Simulation summary

oxygen vacancy with 2 incorporated hydrogen atoms near the interface of amorphous HfO2 on amorphous In2O3, within non-crystalline In2O3, 2.4 Å from interface no. 1 | HSE06 (remark: one site in one model; one charge is only metastable; the glass itself may hold the carrier; the passivant doesn't stay bonded at the defect; a nearby site is lower; a lower state of another sort isn't counted; this method missed its lab check) | +4/+2 CTL referenced to the VBM of amorphous In2O3 2.22 eV